Within HSE06, manganese gallium sulfide in P-3m1, trigonal (remark: not the ground state) is found to have a largest spin moment on one atom of 4.526 μB.
Within r²SCAN+rVV10, CrTiWN3 in P3m1, trigonal is found to have a volume of 9 Å³ per atom.
Rb2SrMgBi2 in P-4m2, tetragonal was studied in PBEsol, where its mean electron effective mass equals 0.09 electron masses.
Within r²SCAN, Ba3SrGe2S8 in Pm, monoclinic (at the lattice parameters of Ba3SrGe2Se8) is found to have a lowest optical phonon at the zone centre (negative if imaginary) of -52.24 cm⁻¹, a mean electronic relative permittivity of 4.160 and a long-wavelength refractive index (mean over directions) of 2.040.
Cu3TaS2Te2 in Cmm2, orthorhombic (under 4 GPa pressure) was studied in HSE06, where its calculated smallest direct gap equals 2.229 eV.
Within PET-OMAD-S (machine-learned potential), ordered Ga0.8Al0.2Sb in I-4, tetragonal is found to have a volume of 29 Å³ per atom.
Within PBEsol, TaGeP in P4/nmm, tetragonal is found to have a volume of 16 Å³ per atom.
LiHfRhSi in F-43m, cubic was studied in PET-OMAD-S (machine-learned potential), where its longitudinal speed of sound in a polycrystal equals 5.053 km/s, its transverse speed of sound in a polycrystal equals 2.592 km/s and its elastic Debye temperature equals 356.5 K.
Within LDA, Al3InN2PAs in P1 is found to have a volume of 16 Å³ per atom.
Within HSE06, RbAgHfF6 in P312, trigonal (at the lattice parameters of KAgHfF6) is found to have a calculated smallest direct gap of 5.398 eV.
Within PBEsol, TiW in Pmm2, orthorhombic (remark: doubtful: the average over energy may be far from the value at the Fermi level itself, and can even change the other way) is found to have a density of states within about 0.2 eV of the Fermi level of 0.896 states/eV per atom.
Within r²SCAN, KIrS2 in R3m (+1.5% uniaxial strain along [0001]) is found to have a volume of 20 Å³ per atom.